DFT results

Task: estimate the r²SCAN result for ordered Cd0.25Zn0.75S0.75Se0.25 (space group R3m) (constrained to the MgZn3S3Se lattice).
Answer: total (electronic + ionic) dielectric constant 8.6

Task: estimate the DD-RSH-CAM result for ordered Sn0.5Si0.5O2 (space group Cmmm) ((010) biaxial strain, ε_∥ = +3%, ε_⊥ = 0).
Answer: calculated band-gap energy 4.49 eV

Task: estimate the PBEsol result for Nb (space group Fddd) (at a pressure of 6 GPa).
Answer: unit-cell edge length a 2.706 angstrom, unit cell dimension b 5.288 angstrom, lattice parameter c 9.662 angstrom, density 8.928 g/cm³, average nearest-neighbor distance ⟨d_NN⟩ 2.706 angstrom and distance from niobium to the closest atom in its first coordination shell 2.706 angstrom
In experiments on Nb (bc cubic, Im-3m) at ambient pressure, the density is 8.57 g/cm³ (293 K).

Task: estimate the WC result for GePb3Sn2 (space group P3m1).
Answer: mean atomic volume 35.6 Å³ per atom